DFT results

Compound, System, Theory, Remark, Result
substitutional Zn on an Al site near the amorphous Al2O3/amorphous InGaZn4O7 interface, "0.1 Å into the amorphous Al2O3 from interface 2, at a site bonded to 4 O, Fermi level at the VBM of amorphous InGaZn4O7, against hcp Zn and fcc Al", HISS, one site in one model; a hybrid's energy for a metal is a doubtful reference; not checked against measurements, formation energy (charge 0) 6.60 eV; formation energy (charge -1) 7.90 eV
interstitial-type O defect near the boundary of non-crystalline Al2O3 on non-crystalline SiO2, "5.6 Å into the amorphous SiO2 from interface 1, bonded to 1 O + 1 Si at charge +1, bonded to 2 Si at charge -2, Fermi level at the VBM of amorphous Al2O3, against O2 molecules", r²SCAN, one site in one model; not converged with the cell's size; not checked against measurements, formation energy (charge 0) 0.37 eV; formation energy (charge -1) 3.12 eV
SiH3SiH2 adsorbed on Si-terminated IrSi(011) (axes b < a < c) precovered with 4.4 PF3 per nm², 1.57 nm² cell, rev-vdW-DF2, this method missed its lab check on clean surfaces; the surface itself rearranges; a bond is so stretched that an adsorbate may be little more than its pieces, formation energy (against SiH4(g) and H2(g)) -0.49 eV
SiH3SiH2SiH2 adsorbed on Si-terminated tetragonal MoSi2(112) precovered with 14.5 F per nm², 1.24 nm² cell, r2SCAN+rVV10//rev-vdW-DF2, "the same calculation in rev-vdW-DF2 missed its lab check on clean surfaces; the surface itself rearranges; the layer rearranges into a higher form than its reference, and a lower one may exist; the layer has a lower arrangement that the search missed; may include a further rebuilding of the surface", formation energy (against SiH4(g) and H2(g)) -0.18 eV; change in adsorption energy from the clean surface (positive if weaker) 0.87 eV